Simulation summary

Crystal	System	Theory	Remark	¹⁷O NMR quadrupolar coupling parameter C_Q [MHz]	Asymmetry ηQ of the quadrupole coupling tensor
low-density amorphous InGaZnO₄ (5.24 g/cm³)	O atom (bonded to 2 In and 2 Zn at 1.92 to 2.21 Å), quenched, defect-free, sample ID 2	r²SCAN	such values missed their lab check; a learned potential made the glass	-1.87	0.72